DFT results

PBEsol predicts that PbCsO6I [No. 149] (remark: without LO-TO splitting) has a top zone-centre optical mode of 649 cm⁻¹.

PET-OMat-S (machine-learned potential) predicts that InScMgSi [No. 47] has an isotropic shear modulus μ (Hill approximation) of 32.54 GPa, an E_Hill of 83.71 GPa, an isotropic Poisson ratio (VRH) of 0.286, a polycrystalline longitudinal elastic wave velocity vl of 4.931 km s⁻¹, a speed of sound (shear waves, polycrystal) of 2.699 km s⁻¹ and a θD from elastic constants of 331.7 K.